Computed values

At the r²SCAN+rVV10 level, orthorhombic Sr₃In₂P₄ (strontium indium phosphide) in Pnnm shows a mean Bader atomic volume of strontium of 19.5 Å^3, a mean Bader atomic volume of indium of 21.4 Å^3 and a mean Bader atomic volume of phosphorus of 34.5 Å^3.

According to r²SCAN, rhombohedral Y-Ni-Ir compound Y₃Ni₂Ir₇ in R3̄m has a mean Bader atomic volume of yttrium of 14.0 Å^3, a mean Bader atomic volume of nickel of 11.7 Å^3 and a mean Bader atomic volume of iridium of 19.3 Å^3.

At the r²SCAN+rVV10 level, Pd2AuTe4 in C2/m shows a mean Bader atomic volume of palladium of 18.1 Å^3, a mean Bader atomic volume of gold of 21.2 Å^3 and a mean Bader atomic volume of tellurium of 28.3 Å^3.

At the r²SCAN+U+rVV10 level, RbMnSn2I8 in P-1 shows a mean Bader atomic volume of rubidium of 30.0 Å^3, a mean Bader atomic volume of manganese of 13.7 Å^3, a mean Bader atomic volume of tin of 28.9 Å^3 and a mean Bader atomic volume of iodine of 46.7 Å^3.

At the r²SCAN level, trigonal Rh-Pt compound Rh₂Pt in P3̄m1 shows a mean Bader atomic volume of rhodium of 13.7 Å^3 and a mean Bader atomic volume of platinum of 15.4 Å^3.

At the r²SCAN level, Ta3Zn4 in I4/mmm shows a mean Bader atomic volume of tantalum of 17.2 Å^3 and a mean Bader atomic volume of zinc of 14.3 Å^3.

At the r²SCAN+rVV10 level, orthorhombic Tl₂SrInCl₅ (thallium strontium indium chloride) in Cmc2₁ shows a mean Bader atomic volume of thallium of 32.5 Å^3, a mean Bader atomic volume of strontium of 18.7 Å^3, a mean Bader atomic volume of indium of 35.7 Å^3 and a mean Bader atomic volume of chlorine of 34.8 Å^3.

At the r²SCAN level, tetragonal Pd-Pt-Cu compound Pd₂Pt₉Cu in P4/mmm shows a mean Bader atomic volume of palladium of 13.4 Å^3, a mean Bader atomic volume of platinum of 15.8 Å^3 and a mean Bader atomic volume of copper of 9.8 Å^3.

At the r²SCAN level, orthorhombic Sc-Co-Zn compound Sc₃Co₂Zn₉ in Immm shows a mean Bader atomic volume of scandium of 11.8 Å^3, a mean Bader atomic volume of cobalt of 14.7 Å^3 and a mean Bader atomic volume of zinc of 16.7 Å^3.

At the r²SCAN level, Y2Mg2Fe in I4/mmm shows a mean Bader atomic volume of yttrium of 19.7 Å^3, a mean Bader atomic volume of magnesium of 26.8 Å^3 and a mean Bader atomic volume of iron of 27.8 Å^3.

At the r²SCAN+U level, monoclinic Rb₄Np₃PuO₁₂ (rubidium neptunium plutonium oxide) in C2/m shows a mean Bader atomic volume of rubidium of 22.3 Å^3, a mean Bader atomic volume of neptunium of 14.8 Å^3, a mean Bader atomic volume of plutonium of 16.3 Å^3 and a mean Bader atomic volume of oxygen of 14.6 Å^3.

According to r²SCAN, monoclinic Zn-Al compound Zn₂Al₃ in C2/m has a mean Bader atomic volume of zinc of 16.7 Å^3 and a mean Bader atomic volume of aluminum of 15.0 Å^3.

At the r²SCAN level, monoclinic Ba₂GdCu₅S₆ (barium gadolinium copper sulfide) in C2/m shows a mean Bader atomic volume of barium of 25.5 Å^3, a mean Bader atomic volume of gadolinium of 16.3 Å^3, a mean Bader atomic volume of copper of 13.2 Å^3 and a mean Bader atomic volume of sulfur of 25.1 Å^3.

According to r²SCAN+rVV10, orthorhombic Sr₂ScP₂ (strontium scandium phosphide) in Ibam has a mean Bader atomic volume of strontium of 21.3 Å^3, a mean Bader atomic volume of scandium of 12.8 Å^3 and a mean Bader atomic volume of phosphorus of 40.5 Å^3.

At the r²SCAN level, tetragonal Mn-Pt-Ga compound MnPt₉Ga₂ in P4/mmm shows a mean Bader atomic volume of manganese of 9.6 Å^3, a mean Bader atomic volume of platinum of 16.6 Å^3 and a mean Bader atomic volume of gallium of 10.2 Å^3.

According to r²SCAN, MgHf3Co4 in R-3m has a mean Bader atomic volume of magnesium of 5.3 Å^3, a mean Bader atomic volume of hafnium of 14.0 Å^3 and a mean Bader atomic volume of cobalt of 18.5 Å^3.

According to r²SCAN+rVV10, orthorhombic TlBaTaS₄ (thallium barium tantalum sulfide) in Pnma has a mean Bader atomic volume of thallium of 32.1 Å^3, a mean Bader atomic volume of barium of 26.6 Å^3, a mean Bader atomic volume of tantalum of 14.2 Å^3 and a mean Bader atomic volume of sulfur of 31.8 Å^3.

At the r²SCAN level, tetragonal Sc₂NbGe₂ (scandium niobium germanide) in P4/mbm shows a mean Bader atomic volume of scandium of 11.5 Å^3, a mean Bader atomic volume of niobium of 22.8 Å^3 and a mean Bader atomic volume of germanium of 24.2 Å^3.

According to r²SCAN+U+rVV10, monoclinic KNaFe₂Cl₆ (potassium sodium iron chloride) in C2/c has a mean Bader atomic volume of potassium of 20.6 Å^3, a mean Bader atomic volume of sodium of 9.0 Å^3, a mean Bader atomic volume of iron of 13.5 Å^3 and a mean Bader atomic volume of chlorine of 33.2 Å^3.

At the r²SCAN level, orthorhombic Mg-Ir-Pd-Zn compound MgIrPdZn in Pmmm shows a mean Bader atomic volume of magnesium of 4.9 Å^3, a mean Bader atomic volume of iridium of 22.2 Å^3, a mean Bader atomic volume of palladium of 18.8 Å^3 and a mean Bader atomic volume of zinc of 11.1 Å^3.

At the r²SCAN level, Zr3Cu4Zn2 in P-3m1 shows a mean Bader atomic volume of zirconium of 14.9 Å^3, a mean Bader atomic volume of copper of 16.3 Å^3 and a mean Bader atomic volume of zinc of 15.8 Å^3.

According to r²SCAN+rVV10, triclinic C₂₄H₂₄FeN₆O₂S₂ in P1̄ has a mean Bader atomic volume of nitrogen of 15.4 Å^3, a mean Bader atomic volume of hydrogen of 5.6 Å^3, a mean Bader atomic volume of iron of 9.5 Å^3, a mean Bader atomic volume of carbon of 10.3 Å^3, a mean Bader atomic volume of oxygen of 13.9 Å^3 and a mean Bader atomic volume of sulfur of 29.8 Å^3.

According to r²SCAN, monoclinic MnAsS in P2₁/c has a mean Bader atomic volume of manganese of 11.6 Å^3, a mean Bader atomic volume of arsenic of 22.7 Å^3 and a mean Bader atomic volume of sulfur of 22.7 Å^3.

According to r²SCAN, MgRh3Ga2 in P4/mmm has a mean Bader atomic volume of magnesium of 5.1 Å^3, a mean Bader atomic volume of rhodium of 18.8 Å^3 and a mean Bader atomic volume of gallium of 10.9 Å^3.

According to r²SCAN+U, Rb2UBr2Cl4 in C2/m has a mean Bader atomic volume of rubidium of 30.6 Å^3, a mean Bader atomic volume of uranium of 19.1 Å^3, a mean Bader atomic volume of bromine of 42.4 Å^3 and a mean Bader atomic volume of chlorine of 35.9 Å^3.

According to r²SCAN, cubic PrOs₄P₁₂ (praseodymium osmium phosphide) in Im3̄ has a mean Bader atomic volume of praseodymium of 18.1 Å^3, a mean Bader atomic volume of osmium of 16.5 Å^3 and a mean Bader atomic volume of phosphorus of 15.2 Å^3.

At the r²SCAN level, orthorhombic AuLa₄GeO in Cmcm shows a mean Bader atomic volume of lanthanum of 24.7 Å^3, a mean Bader atomic volume of gold of 39.6 Å^3, a mean Bader atomic volume of germanium of 38.5 Å^3 and a mean Bader atomic volume of oxygen of 13.0 Å^3.

At the r²SCAN level, orthorhombic ZnScInS₃ (zinc scandium indium sulfide) in Cmcm shows a mean Bader atomic volume of zinc of 12.0 Å^3, a mean Bader atomic volume of scandium of 10.2 Å^3, a mean Bader atomic volume of indium of 27.8 Å^3 and a mean Bader atomic volume of sulfur of 28.0 Å^3.

According to r²SCAN, cubic Nb-Rh-Cu-Ga compound NbRhCuGa in F4̄3m has a mean Bader atomic volume of niobium of 13.4 Å^3, a mean Bader atomic volume of rhodium of 18.3 Å^3, a mean Bader atomic volume of copper of 12.6 Å^3 and a mean Bader atomic volume of gallium of 13.4 Å^3.

According to r²SCAN+U, rhombohedral NaMgFeS₃O₁₂ in R3̄ has a mean Bader atomic volume of sodium of 9.3 Å^3, a mean Bader atomic volume of magnesium of 4.6 Å^3, a mean Bader atomic volume of iron of 7.5 Å^3, a mean Bader atomic volume of sulfur of 3.4 Å^3 and a mean Bader atomic volume of oxygen of 16.1 Å^3.

At the r²SCAN level, tetragonal La₅Ir₂Sb (lanthanum iridium antimonide) in I4/mcm shows a mean Bader atomic volume of lanthanum of 25.5 Å^3, a mean Bader atomic volume of iridium of 31.7 Å^3 and a mean Bader atomic volume of antimony of 42.5 Å^3.

According to r²SCAN, monoclinic W-Rh-Pt compound WRhPt₃ in C2/c has a mean Bader atomic volume of tungsten of 12.7 Å^3, a mean Bader atomic volume of rhodium of 13.9 Å^3 and a mean Bader atomic volume of platinum of 16.0 Å^3.